DFT results

Compound, System, Functional, Result, experiment
alpha-Li₃Sb, temperature: 300 K, r2SCAN, median MFP of heat-carrying phonons 18 nm; median phonon group velocity (heat-carrying modes) 2.6 km s⁻¹; median phonon lifetime (heat-carrying modes) 7.1 ps, -
spinel ZnIn₂S₄, -, r2SCAN, main Raman peak position 357 cm-1; area percentage of the strongest Raman peak 67; differential Raman cross section per unit volume of the strongest line 560 ×10⁻⁹ per cm per sr; Raman efficiency (total) 840 ×10⁻⁹ per cm per sr; average electronic contribution to the dielectric constant 6.51, "ZnIn2S4 (layered): electronic permittivity 6 (in the basal plane, 300 K, infrared)"